Simulation summary

| formula | symmetry | case | method | remark | isotropic hyperfine constant a(²⁹Si) [MHz] | axial component b of the ²⁹Si hyperfine tensor (A∥ = a + 2b) [MHz] |
|---|---|---|---|---|---|---|
| diamond cubic Si | Fd-3m | interstitial Nb, charge +1, spin 1, about C3v symmetry, nucleus: Si with 4 Si at 2.34 to 2.46 Å and 1 Nb at 2.81 Å, 2.81 Å from the atom with the most spin, mean of 3 alike | r2SCAN on HSE06 geometries | sensitive to the k-mesh; the isotropic part lacks core polarization | -0.59 | -2.36 |